Simulation summary

compound	space group	case	theory	remark	surface energy σ [J/m²]
Al2GeTe(112)	P-4m2	-	r2SCAN meta-GGA	-	0.68
Li2HgTl	P4/mmm	(102) surface	r2SCAN+rVV10	-	0.67
La2PdSe3(001)	Pnma	-	r2SCAN+rVV10	may be polar	0.81
Er2PtAu(010)	Pmc2_1	-	r2SCAN meta-GGA	-	1.28
Sr2Ge3	Cmcm	(101) surface	r2SCAN meta-GGA	-	0.51
LiSc3Rh4(02-21)	R-3m	-	r2SCAN meta-GGA	-	1.94
Sr6Mg23(111)	Fm-3m	-	r2SCAN meta-GGA	-	0.68
YIrSi(201)	Pnma	-	r2SCAN meta-GGA	-	1.60